Calculated properties

formula & symmetry & system & method & remark & result \\
\hline
Ca2La2Ir & P2/m & Rh substituting for Ir, 1 in 6 & v2-sregTM & - & density of states within about 0.4 eV of the Fermi energy 0.973 states/eV per atom \\
RbHgTlCl6 & P312 & neutral O interstitial, 27-atom cell, from the pure elements & DFT-LDA & doubtful: it includes the strain energy of another functional's geometry & E$_f$ 0.2 eV \\
ilmenite-type NaMnCl$_3$ & - & neutral Mn vacancy (V$_{Mn}$), calculated in a cell of 30 atoms & PBEsol+DMFT & - & long-time d-shell moment in the paramagnet (maximum over sites) 4.877 μ_B; largest equal-time local magnetic moment of any d shell 4.889 μ_B \\
TiSiSb & - & film with its surfaces parallel to the (100) planes, around 9 Å in thickness, indices relative to the ordered structure's axes, outermost Ti exchanged for Hf & DFT (PBEsol) & - & work function φ 4.1 eV \\
YSc$_2$N$_3$ (100) surface & Cmcm, No. 63 & slab thickness = 5.7 Å & HSE06 hybrid DFT & - & electron affinity 2.0 eV \\
FeRh$_2$Pt & I$\bar{4}$m2, No. 119 & - & SevenNet-0 (machine-learned potential) & - & E$_f$ -0.1 eV atom⁻¹ \\
Mg$_2$Ga & P$\bar{6}$2m, No. 189 & Al atom occupying a Mg lattice site (Al$_{Mg}$) (next to 6 Ga and 6 Mg), 1/24 substitution & WC & doubtful: it includes the strain energy of another functional's geometry & substitutional energy 0.2 eV \\
CsTe$_2$O$_6$ & Fd$\bar{3}$m, No. 227 & neutral Xe interstitial defect (Xe$_{i}$), 36-atom supercell, elemental reference states & HSE06 hybrid DFT & doubtful: it includes the strain energy of another functional's geometry & E$_f$ 4.1 eV \\